compound  symmetry  case  theory  remark  result
reaction [Co(H₂O)₆]²⁺ + C₄H₁₃N₃ ⇌ [Co(C₄H₁₃N₃)(H₂O)₃]²⁺ + 3 H₂O in aqueous solution  -  ligand, in any protonation state: diethylenetriamine  r²SCAN-D4/SMD//B3LYP-D4 with no outer waters  the same calculation in ωB97M-V/SMD missed its lab check; the method's mean absolute error on like measurements is 8.8 log units  log10 K_assoc at T = 25 °C 18.7
gas-phase reaction AlEt3(NMe3) → AlEt3 + NMe3  -  -  CCSD(T)//PBE0-D3(BJ)  -  BDE at 298 K 119.5 kJ/mol
wurtzite AlN  P63mc  C on N's site next to a vacancy of N, charge +3, spin 1/2, about Cs symmetry, nucleus: Al with 2 N at 1.80 Å and 1 C at 1.89 Å, 1.89 Å from the atom with the most spin  PBEsol on HSE06 geometries  -  ²⁷Al C_Q 30.8 MHz; spin density integrated over the atom's Voronoi cell -0.003 electrons
gaseous MoOCl(OMe)⁺  -  doublet, cation of: chloro(methoxo)oxomolybdenum  ωB97X-D3(BJ)  -  Hirshfeld spin density on Cl 0.03; methoxido ligand spin population from Hirshfeld analysis 0.04
CF₂ adsorbed at the bare (100) face of cubic TaN, distorted  -  0.65 intact molecules per nm²  r²SCAN+rVV10  the thin slab distorts; the surface is metastable, as it has a lower form; at best metastable, as a reacted form is lower in r2SCAN+rVV10  E_def,surf 0.92 eV; E_def(adsorbate) 0.28 eV; interaction energy of the deformed adsorbate and surface -3.73 eV; adsorption energy contribution from nonlocal vdW correlation -0.16 eV; ZPE change on adsorption 0.05 eV; maximum harmonic frequency of the adsorbate 1005 cm-1
bond scission of adsorbed HCOOH that gives CHOH* and O* on rhodium (211)  -  -  optB88-vdW//rev-vdW-DF2  the same calculation in rev-vdW-DF2 missed its lab check  activation barrier relative to the adsorbed reactant 0.90 eV; E_TS − E(gas-phase reactant) -0.12 eV
isolated neutral Zn–Re diatomic system  -  lowest-energy state found, separate α and β spatial orbitals  scalar-relativistic r²SCAN  -  ⟨S**2⟩ at r = 2.4 Å 8.86; ⟨S**2⟩ at r = 2.6 Å 8.80
non-crystalline In–Ga–Zn oxide with [In]:[Ga]:[Zn] = 5:1:3  -  O atom (bonded to 3 In and 1 Ga; 3.13 Å from the defect) at an O vacancy (charge 0; the missing O was bonded to 3 In and 1 Zn; nearest metals In at 1.7 Å, In at 1.8 Å, In at 2.7 Å, Zn at 2.7 Å and In at 3.6 Å)  LAK on r²SCAN geometries  such values missed their lab check; a learned potential made the glass; the sign means little, as η is near 1  ¹⁷O quadrupolar coupling constant C_Q -2.27 MHz